First-principles data

formula; symmetry; case; theory; remark; room-temperature resistivity [μΩ cm]
NiSrSi2; R3m, No. 160; -; r²SCAN; -; 23.5
MoNbN; Pmn21, No. 31; -; r²SCAN; -; 48.0
Ti4Ta2CN2; C2, No. 5; -; r²SCAN; -; 91.4
MoTiSi; P-62m, No. 189; -; GGA-PBEsol; doubtful; 123.4
Mg2AuAg; Fm-3m; started as I4/mmm; r²SCAN; -; 4.6
Hf2Nb2CN3; Pmmm; -; GGA-PBEsol; -; 22.4
WNb; Cmmm, No. 65; at 7.5 GPa; r²SCAN; -; 4.5
Ga2Ta3Zr; Fmm2, No. 42; -; r²SCAN; -; 43.7
Al2Ni3Y; Cmmm, No. 65; on the lattice of YNi3Ga2; r²SCAN; -; 15.4
CuBe5; F-43m, No. 216; -; r²SCAN; -; 7.0
AgPtMg2; Fm-3m, No. 225; -; GGA-PBEsol; -; 4.8
Zr2TiNiSi4; Pm; -; GGA-PBEsol; -; 71.6
AlAuLa; P-62m, No. 189; on the lattice of LaNiAl; GGA-PBEsol; -; 36.8
Al9Y2La; R-3m, No. 166; -; r²SCAN; -; 33.2
Ga2Ir2YMg; P-3m1, No. 164; -; r²SCAN; -; 21.6
Zn2Ag4La; I4/mmm, No. 139; -; r²SCAN; -; 24.2